First-principles data

Crystal & System & Theory & Remark & Result \\
\hline
copper cluster (n = 4) on a bare GaAs(110) substrate & lowest-energy isomer identified, without surface reaction & HSE06+D3(BJ)//r2SCAN+rVV10 & the same calculation in r2SCAN+rVV10 missed its lab check; an atom lies within the surface; the intact adatom is only metastable; rests on an intact structure that is metastable against reacting with the surface & −E$_{form}$ per atom of the adsorbed cluster, relative to isolated adatoms (positive = stable) 0.72 eV \\
freestanding HfO$_{2}$ membrane with (101) faces and 6 cation layers, derived from the tetragonal P42/nmc polymorph & Miller indices referred to a 3.6 × 3.6 × 5.2 Å cell, clean surfaces, 2 La substituting for Hf and 1 O vacancy per 45 Å² cell, dopants in the central layers & r2SCAN+rVV10 & not checked against measurements; includes the doped film's leaving its phase & layer-resolved mean bond-vector change on doping, cation layer 1 from either surface, face-averaged 0.53 Å; layer-resolved mean bond-vector change on doping, cation layer 2 from either surface, face-averaged 0.53 Å; layer-resolved mean bond-vector change on doping, cation layer 3 from either surface, face-averaged 0.54 Å \\
bare TiN(100) & one impact of a neutral 50 eV Ar atom, incident along the normal, on a line that passes 1.08 Å from N at the top and 1.12 Å from Ti 0.2 Å below the top, slab at 0 K, depths below the host's highest atom, negative above it & r2SCAN molecular dynamics & one trajectory, not a mean & depth of the projectile at t = 31.8 fs -0.09 Å; depth of the projectile at t = 97.5 fs -0.21 Å; depth of the projectile at t = 138 fs -2.03 Å; depth of the projectile at t = 160.3 fs -3.27 Å; depth of the projectile at t = 194.3 fs -5.20 Å \\
rock salt AlN with Li on 12.5% of the cation sites and Ta on 12.5% of the cation sites & stress-free, one quasi-random Al36Li6Ta6N48 cell & HSE06 on r2SCAN+rVV10 geometries & not checked against measurements & ΔE$_{VBM}$ with respect to the wurtzite phase (aligned at anion sites) -0.99 eV; CBM relative to wurtzite CBM (aligned at the anions) 0.05 eV \\